bimolecular oxidative-addition reaction between IrH(PF₃)₃(g) and CH₃OH(g) producing IrH₂(CH₃O)(PF₃)₃(g) | ωB97M-V//ωB97X-D3(BJ) | singlet-path transmission coefficient κ (Eckart tunneling, highest TS, 100 °C) 1 | singlet-path transmission coefficient κ (Eckart tunneling, highest TS, 200 °C) 1 | singlet-path transmission coefficient κ (Eckart tunneling, highest TS, 300 °C) 1 | singlet-path transmission coefficient κ (Eckart tunneling, highest TS, 400 °C) 1